DFT results

Within DFT (LDA), HfTiI5Br (Cm) (1 + 1 superlattice) is found to have an electronic density of states near the Fermi level (within about 0.4 eV) of 0.540 states/eV per atom.
Within LDA (VWN), tetragonal CuHf (No. 129) is found to have an electronic density of states near the Fermi level (within about 0.4 eV) of 0.530 states/eV per atom.
V4Pt (R-3m) was studied in MS2, where its electronic density of states near the Fermi level (within about 0.4 eV) equals 1.067 states/eV per atom.
Within DFT (r2SCAN), CrB-type GeY (No. 63) is found to have an electronic density of states near the Fermi level (within about 0.4 eV) of 0.473 states/eV per atom.